| formula | system | functional | remark | V character at the bottom of the conduction band [%] | difference in conduction band edge energy between spin channels (minority minus majority) [eV] |
|---|---|---|---|---|---|
| vanadium-doped 2H-MoTe2 (P63/mmc) at a doping concentration of 1.6×10²¹ cm⁻³ (12.5% of Mo sites) | bulk layered crystal, periodic array of neutral dopants, at the undoped r2SCAN+rVV10 lattice, no spin-orbit coupling | r²SCAN on r²SCAN+rVV10 geometries | not checked against measurements | 16 | 0.113 |